First-principles data

PtZnPb2O6 (space group R3), R3 chemical order, 47% hetero-pairs | r²SCAN (remark: doubtful: it includes the strain energy of another functional's geometry) | total energy with respect to the R3 configuration with 68% unlike-atom pairs 16.54 meV per atom